Computed values

Ba2HfOS3 in Immm by HSE06 => lattice constant a 4.114 Å, lattice constant b 5.025 Å, lattice constant c 16.23 Å, density 5.595 g/cm³, mean distance to the nearest neighbour 2.584 Å, shortest distance from O to its first shell of neighbours 2.057 Å
Ba₂Co₃O₅ in #71 by r2SCAN => density 6.398 g/cm³, mean distance to the nearest neighbour 2.110 Å, lattice constant a 3.842 Å, lattice constant b 4.047 Å, lattice constant c 17.74 Å, mean distance from the Co site to its first shell of neighbours 2.005 Å